{"compound": "B2 IrAl", "space_group": "Pm-3m", "method": "r²SCAN", "volume [Å³/atom]": 13}
{"compound": "Ca2ZnGe2O7", "space_group": "P-421m", "method": "HSE06", "computed least direct gap [eV]": 4.96, "computed band gap with spin-orbit coupling [eV]": 4.95, "density [g/cm³]": 4.05, "energy above competing phases [meV/atom]": 32}
{"compound": "LaYO2(O2)", "space_group": "Cm", "method": "HSE06", "net magnetic moment [μB/atom]": 0.0}
{"compound": "CaBi2Te4", "space_group": "R-3m", "method": "r2SCAN+rVV10", "shear modulus [GPa]": 19, "Young's modulus [GPa]": 47}
{"compound": "Bi2TeO6", "space_group": "P21/c", "method": "r2SCANh", "remark": "without LO-TO splitting", "highest zone-center phonon frequency [cm-1]": 818}
{"compound": "TbZnPO", "space_group": "P4/nmm", "method": "r²SCAN", "density [g/cm³]": 6.86, "energy above competing phases [meV/atom]": 32}
{"compound": "ZnBeO2", "space_group": "I-42d", "method": "Boltzmann equation in r2SCAN", "share of the lattice thermal conductivity that is tunnelling between modes at 300 K by the Boltzmann equation in r2SCAN [%]": 1.14, "ratio of the best direction's lattice thermal conductivity to the worst's at 300 K by the Boltzmann equation in r2SCAN": 1.20, "lattice thermal conductivity in its worst direction at 300 K by the Boltzmann equation in r2SCAN [W/(m K)]": 23.44, "mean width of the phonons, as a share of their frequency, in r2SCAN at 300 K [%]": 0.9, "mean lattice thermal conductivity in r2SCAN at 300 K [W/(m K)]": 26.59}
{"compound": "Cu7Te4", "space_group": "P-3m1", "method": "r2SCAN+rVV10", "bulk modulus [GPa]": 57}
{"compound": "Sc3SnO", "space_group": "P4/mbm", "system": "(100) slab", "method": "r²SCAN", "work function [eV]": 2.7}
{"compound": "DyNiAl", "space_group": "P-62m", "method": "r2SCAN, for the best-conducting or the mean polarisation", "remark": "above a zero of ε1 at 1.42 eV that is too damped to count", "energy of the lowest plasmon for the best-conducting or the mean polarisation [eV]": 15.01}
{"compound": "Ba2InSbSe5", "space_group": "Cmc21", "method": "r2SCAN+rVV10", "net magnetic moment [μB/atom]": 0.0}
{"compound": "Ba(BF4)2", "space_group": "C2/m", "system": "start: r²SCAN", "method": "GW (G0W0@r2SCAN)", "computed band gap [eV]": 13.5}
{"compound": "K2N2Cl", "space_group": "C2/m", "method": "r2SCAN, with a whole hole", "cross-section at the first peak of the N K edge with a whole hole [Mb]": 2.685}
{"compound": "CdZn2S3", "space_group": "Cmc21", "method": "r2SCANh, of the electrons alone, at long wavelengths", "birefringence": 0.014, "refractive index": 2.271}
{"compound": "MgSnAsP", "space_group": "I212121", "system": "(102) slab", "method": "r2SCAN+rVV10", "surface energy [J/m2]": 0.8}
{"compound": "SrPd6Sn4", "space_group": "P-6m2", "method": "PBEsol", "formation energy [eV/atom]": -0.6}
{"compound": "Tl3NbS4", "space_group": "I-43m", "method": "HSE06", "computed band gap [eV]": 3.1, "experimental value": "optical gap 2.5 eV (optical transmittance edge)"}
{"compound": "Sc5Ge2Te2", "space_group": "Cmce", "method": "PBEsol", "formation energy [eV/atom]": -1.1}
{"compound": "Ba2HfS4", "space_group": "I4/mmm", "method": "HSE06", "mean mass of the heavier carrier in HSE06 [mₑ]": 0.981}
{"compound": "NaSrCu", "space_group": "Cmcm", "method": "r²SCAN", "bulk modulus [GPa]": 15}
{"compound": "copper indium ditelluride", "space_group": "I-42d", "system": "temperature: 300", "method": "Boltzmann equation in PET-MAD, on a structure that the potential relaxed and DFT didn't", "share of the lattice thermal conductivity that is tunnelling between modes at 300 K by the Boltzmann equation in a learned potential [%]": 1.62, "share of the heat-carrying phonons' scattering that is by four-phonon collisions at 300 K by the Boltzmann equation in a learned potential [%]": 18.9, "free path beyond which half of the heat is carried at 300 K by the Boltzmann equation in a learned potential [nm]": 140.8, "lattice thermal conductivity along a at 300 K by the Boltzmann equation in a learned potential [W/(m K)]": 8.68, "lattice thermal conductivity along b at 300 K by the Boltzmann equation in a learned potential [W/(m K)]": 8.68, "lattice thermal conductivity along c at 300 K by the Boltzmann equation in a learned potential [W/(m K)]": 8.32, "experimental value": "thermal conductivity 4.9 W/(m K) (chalcopyrite, 300 K)"}
{"compound": "Ni8Ir3", "space_group": "C2/m", "system": "(111) slab", "method": "r²SCAN", "surface energy [J/m2]": 2.5}
{"compound": "SnIrSe", "space_group": "P21/c", "system": "wavelength: 850, thickness: 800, diameter: 10, bias: 2.8, gap: HSE06, bands: hse06, shift: 0.19", "method": "a photodiode's simulation (drift-diffusion from r2SCAN and HSE06, with an input set by hand)", "remark": "with an input set by hand", "photodiode bandwidth [GHz]": 14.93, "quantum efficiency at 850 nm [%]": 93, "bandwidth-efficiency product [GHz]": 13.85, "saturation current density [A/cm²]": 9432.3}
{"compound": "Mg4Mo2O9", "space_group": "C2/c", "method": "HSEsol", "remark": "the magnetic order is undecided", "largest atomic moment [μB]": 0.45, "magnetisation [T]": 0.15, "lead of parallel spins over the best other order [meV per magnetic atom]": 0.0}
{"compound": "Cd5TeS4", "space_group": "I-4", "method": "r2SCAN+rVV10", "density [g/cm³]": 5.09, "energy above competing phases [meV/atom]": 16, "cohesive energy [eV/atom]": 2.86}
{"compound": "Sc6FeAs2", "space_group": "P-62m", "method": "r2SCAN+rVV10", "largest atomic moment [μB]": 2.21, "magnetisation [T]": 0.04, "size of the spin polarisation at Fermi level [%]": 38, "lead of parallel spins over the best other order [meV per magnetic atom]": 9}
{"compound": "In3AsSe6", "space_group": "P-1", "system": "(001) slab", "method": "r2SCAN+rVV10", "surface energy [J/m2]": 0.2}
{"compound": "Cu2HfGa", "space_group": "Fm-3m", "method": "r²SCAN", "shear modulus [GPa]": 44, "Young's modulus [GPa]": 121}
{"compound": "Sc2CS", "space_group": "R-3m", "method": "r²SCAN", "remark": "without scattering by electrons", "lattice thermal conductivity along a at 300 K by the Boltzmann equation in r2SCAN [W/(m K)]": 18.83, "lattice thermal conductivity along b at 300 K by the Boltzmann equation in r2SCAN [W/(m K)]": 18.83, "lattice thermal conductivity along c at 300 K by the Boltzmann equation in r2SCAN [W/(m K)]": 15.49, "mean lattice thermal conductivity with one isotope of each element at 300 K by the Boltzmann equation in r2SCAN [W/(m K)]": 17.92, "lattice thermal conductivity in its best direction at 300 K by the Boltzmann equation in r2SCAN [W/(m K)]": 18.83}
{"compound": "ZrCuSn", "space_group": "Pnma", "method": "r²SCAN", "net magnetic moment [μB/atom]": 0.0}
{"compound": "MnCu8", "space_group": "I4/mmm", "system": "(211) slab", "method": "r²SCAN", "surface energy [J/m2]": 1.7}
{"compound": "V7Co6", "space_group": "R-3m", "method": "r²SCAN", "formation energy [eV/atom]": -0.1}